HSE06 hybrid DFT predicts that chalcopyrite CdSnP2 (space group I-42d) has a theoretical band gap of 1.20 eV. Experimentally, it has a band gap of 1.17 eV (chalcopyrite, 298 K, direct).

r2SCAN meta-GGA gives tetragonal Rb₂(N₃)Cl (space group I4/mmm) a highest vibration at Γ, without the longitudinal shift of 2127 cm⁻¹, a strongest Raman line between 120 and 400 cm⁻¹ of 178 cm⁻¹, a scattering efficiency of the strongest Raman line between 120 and 400 cm⁻¹ of 349.3 10⁻⁹ per cm and steradian, a scattering efficiency of all the Raman lines between 120 and 400 cm⁻¹, longitudinal ones aside of 349.3 10⁻⁹ per cm and steradian and a share of the strongest Raman line between 120 and 400 cm⁻¹ in the spectrum's area of 66 %.